{"formula": "uncovered (110) surface of GeO2 with the rutile structure", "case": "ordered monolayer of the carboxylic acid C7H6O2 (R-COOH → RCOO* + H*, R = phenyl, H* on a surface anion), surface density 4.2 molecules per nm², 3 in each cell", "xc": "rev-vdW-DF2", "remark": "this kind of calculation missed its lab check; sensitive to the slab's thickness", "adlayer thickness from the outermost atom of the uncoated surface to that of the adsorbates, disregarding hydrogen [Å]": 5.4}
{"formula": "CHCHCO adsorbed on Ir(100)", "xc": "rev-vdW-DF2", "adsorbate net charge from Bader charge analysis [e]": -0.47, "Δφ on adsorption at 1.19 nm² per adsorbate [eV]": -0.09, "highest unscaled harmonic adsorbate frequency ω_max [cm^-1]": 3035}
{"formula": "solid C3H9B3Cl9N3Si3 (SMILES Cl[Si](Cl)(Cl)CB1NB(C[Si](Cl)(Cl)Cl)NB(C[Si](Cl)(Cl)Cl)N1)", "case": "R3c molecular crystal with 2 formula units in the primitive unit cell", "xc": "PBE0-D4//rev-vdW-DF2", "remark": "the same calculation in rev-vdW-DF2 missed its lab check on differences between like compounds; melting and decomposition are ignored", "log10 vapour pressure (Pa) at 25 °C": -6.9, "log10 vapour pressure (Pa) at 150 °C": 0.6, "log10 vapour pressure (Pa) at 200 °C": 2.5, "log10 vapour pressure (Pa) at 250 °C": 4.0, "sublimation point at 1 Torr [K]": 463}
{"formula": "OH-terminated amorphous InGaZnO4 (6.9 OH nm⁻²)", "case": "gain peak (mostly the antisymmetric deformation of CH3 bonded to Al) in the infrared difference spectrum (after less before, reacting groups only, field normal to the surface, 20 cm-1 line width) of the step O-H* + AlMe3 → O-AlMe2* + CH4, 1.2 nm² surface cell", "xc": "r2SCAN+rVV10", "remark": "such values missed their lab check in r2SCAN+rVV10; one small patch, and a learned potential made the glass; the product may have lower forms", "vibrational frequency in the harmonic approximation [cm^-1]": 1450}
{"formula": "a-As2Se3", "case": "reaction Se-Se + HF → Se-F + H-Se of one molecule with one Se-Se bond, at one 2.35 Å bond picked for a low transition state, with the attacked Se bonded to 1 Se and 1 As, and the leaving Se to 1 Se and 1 As at an angle of 92° to the bond, with the molecule beside it, before it reacts", "xc": "r2SCAN+rVV10", "remark": "a learned potential made the glass", "Bader charge on the attacked Se atom [e]": -0.20, "Bader charge of the leaving selenium [e]": -0.15, "Bader charge of the molecule-derived F [e]": -0.82, "partial charge (Bader) on the transferred H [e]": 0.72}
{"formula": "bare InN(000-1)-2×2 surface with In adatoms", "case": "reaction CH4(g) → CH3* + H* (dissociative adsorption; CH3 goes to the In adatom and H to the N rest atom) at an adatom and the nearest rest atom (bare In and bare N), 1.30 nm² supercell", "xc": "r2SCAN+rVV10", "change in activation energy on including ZPE, with the adsorbed state as the initial state [eV]": -0.17, "ΔZPE of the transition state relative to the separated reactants [eV]": -0.14, "zero-point energy correction to the adsorption energy before reaction [eV]": 0.03, "zero-point vibrational energy (ZPVE) correction to the reaction energy of the product relative to the separated reactants [eV]": 0.06}
{"formula": "amorphous InGaZnO_x (In/Ga/Zn molar ratio 2/1/3)", "case": "In atom (bonded to 6 O; 3.71 Å from the defect) at an O vacancy (charge +2; the missing O was bonded to 2 Ga and 2 Zn; nearest metals Ga at 1.9 Å, Zn at 2.4 Å, Ga at 2.4 Å, Zn at 2.5 Å and Zn at 3.6 Å)", "xc": "DFT-r2SCAN", "remark": "not checked against measurements; a learned potential made the glass; includes a lasting rearrangement of the glass; without the cell's charged background, about 0.2 eV higher per unit of positive charge; with the core hole its sign may differ", "In 1s binding energy shift without final-state effects, relative to the In average in the defect-free film [eV]": 0.44, "initial-state In 1s core-level binding energy shift relative to the same atom in the defect-free structure [eV]": 0.21}
{"formula": "wurtzite AlN", "sg": "P6_3mc", "case": "cobalt on the aluminum site, spin state with total moment 5 μB for defect charge +1 and 4 μB for defect charge 0", "xc": "DFT-HSE06", "remark": "such barriers missed their lab check, and real ones can be far lower", "Eb,p (classical, CC diagram, q = 0 before capture) [eV]": 0.00, "Marcus barrier for hole capture in charge state 0 [eV]": 0.00}